{"formula": "tetragonal tungsten(VI) oxide", "sg": "#130", "case": "Zn-on-W substitution (Zn_W), sublattice concentration 1/8", "xc": "MGGAC", "remark": "doubtful: the moment doesn't fit the electron count, so bands are partly filled on this k-mesh", "total spin magnetic moment of the cell [μ_B]": 3.639, "highest spin magnetic moment among all atomic sites [μ_B]": 0.996}
{"formula": "wolframite-type GaTaO4", "sg": "P2/c", "case": "(010) surface, 11.2 Å film", "xc": "r2SCAN+rVV10", "valence band maximum below the vacuum level [eV]": 7.90}
{"formula": "Ca2 Cu1", "sg": "#62", "xc": "r2SCAN", "near-Fermi-level density of states (DOS, window half-width ≈ 0.4 eV) [states/eV per atom]": 0.734}
{"formula": "CuGeP2", "sg": "I-42d", "xc": "PET-OMAD-S (machine-learned potential)", "lowest zone-center optical phonon frequency (negative if imaginary) [cm⁻¹]": 91.60}
{"formula": "In2 Pd1 Sc1", "sg": "#63", "case": "(001) surface plane, 7.3 Å thick", "xc": "r2SCAN+D3(BJ)-ATM", "near-Fermi-level density of states (DOS, window half-width ≈ 0.2 eV) [states/eV per atom]": 0.603}
{"formula": "K1 Rh1 Se2", "sg": "#164", "case": "(10-10) surface plane, 16.5 Å thick", "xc": "PBEsol", "valence band maximum below the vacuum level [eV]": 3.59}
{"formula": "Co3 Ru3 Ti1 W1", "sg": "#99", "case": "Hf-on-Ti substitution (Hf_Ti), sublattice concentration 1/4", "xc": "PBEsol", "near-Fermi-level density of states (DOS, window half-width ≈ 0.4 eV) [states/eV per atom]": 1.121}
{"formula": "C1 La6 N2", "sg": "#2", "case": "(110) surface plane, 12.4 Å thick", "xc": "HISS", "remark": "doubtful: it includes the strain energy of another functional's geometry", "surface energy per unit area [J m-2]": 0.74}
{"formula": "Ag2 Br6 Mn1 Sn1", "sg": "#148", "xc": "PET-OMat-S (machine-learned potential)", "c44 [GPa]": 8.01, "maximum phonon frequency at Γ (simulation cell) [cm⁻¹]": 146.5, "Poisson's ratio (Hill)": 0.362, "longitudinal sound velocity vl (polycrystalline) [km/s]": 2.776, "polycrystalline shear wave velocity [km/s]": 1.290, "θD^el [K]": 140.2}
{"formula": "In6AlP5Sb2", "sg": "R3m", "case": "neutral P vacancy (site 5 of 5), 42-atom cell, from the pure elements", "xc": "LDA", "remark": "doubtful: it includes the strain energy of another functional's geometry", "energy of formation [eV]": 2.56}
{"formula": "RhCuZn6", "sg": "Pmm2", "case": "neutral Cu vacancy, 32-atom cell, from the pure elements", "xc": "PET-OMat-S (machine-learned potential)", "energy of formation [eV]": 0.55}
{"formula": "Co6 Fe6 Ni1 Pt1", "sg": "#38", "xc": "EAM (force field)", "cell volume per atom [Å^3/atom]": 11.4}
{"formula": "La1 Mg5 Y2", "sg": "#139", "case": "(100) surface plane, 10.6 Å thick", "xc": "HISS", "remark": "doubtful: it includes the strain energy of another functional's geometry", "surface energy per unit area [J m-2]": 1.00}
{"formula": "As1 In3 P2", "sg": "#31", "xc": "r2SCAN+D4+SOC", "hole conductivity effective mass (directional harmonic mean) [m0]": 0.118}
{"formula": "Sc4Pt2CuZn", "case": "(11-20) film, about 9 Å thick ({110} on the underlying cubic axes), with Fe for the outermost Cu", "xc": "r2SCAN", "work function φ [eV]": 3.65}
{"formula": "Au1 Mn4 N2 Ni1", "sg": "#187", "xc": "r2SCAN", "a-axis lattice constant [Å]": 2.857, "c-axis length [Å]": 12.86}
{"formula": "Be1 Mn1 Se2", "sg": "#115", "xc": "SevenNet-l3i5 (machine-learned potential)", "remark": "doubtful: the cell and its end members may not have kept one structure", "alloy formation enthalpy from the F-43m parent compounds BeSe and MnSe [meV/atom]": 18.92}
{"formula": "In2 Te3 Zr1", "sg": "#12", "case": "(010) surface plane, 6.4 Å thick", "xc": "vdW-DF3-opt2", "surface energy per unit area [J m-2]": 0.67}
{"formula": "Cs1 F2 Tl1", "sg": "#12", "xc": "MACE-MPA-0 (machine-learned potential)", "cell volume per atom [Å^3/atom]": 27.4}
{"formula": "NpPd2Ge2", "sg": "I4/mmm", "case": "(100) surface, 8.2 Å film", "xc": "LDA", "remark": "doubtful", "near-Fermi-level density of states (DOS, window half-width ≈ 0.2 eV) [states/eV per atom]": 2.480}
{"formula": "H2 O13 Ti6", "sg": "#12", "case": "neutral vacant Ti site (Va_Ti) (site 3 of 3), 42 atoms per supercell, pure elements as reference", "xc": "PBEsol", "remark": "doubtful: two programs disagree under PBEsol", "energy of formation [eV]": 12.64}
{"formula": "Sr2V2O7", "case": "(110) film, about 12 Å thick (on the ordered crystal's own axes), with S for the outermost O", "xc": "SOGGA", "EA [eV]": 3.95}
{"formula": "I6 In1 Y1", "case": "nanosheet", "xc": "HSE06", "EA [eV]": 4.44}
{"formula": "CuPt-ordered In0.5Ga0.5Sb", "case": "(11-20) surface plane, 8.9 Å thick", "xc": "r2SCAN", "nearest-neighbor distance averaged over all atoms [Å]": 2.697, "vertical distance between the film's topmost and bottommost nuclei [Å]": 7.648, "min. internuclear distance [Å]": 2.644}